Calculated properties

r²SCAN gives Ti2Ta6V (C2/m) a Bader partial charge averaged over Ti sites of 1.01 e, a Bader partial charge averaged over Ta sites of -0.39 e and a Bader partial charge averaged over V sites of 0.32 e.
r²SCAN gives the V-Ni-Rh compound VNiRh6 (I4/mmm, tetragonal) a modulus of rigidity (G) of 141 GPa, an E-modulus of 360 GPa, a Poisson ratio (ν) of 0.28, a ρ_calc of 11.4 g/cm3, a bulk modulus of 270 GPa and a universal anisotropy of 0.38.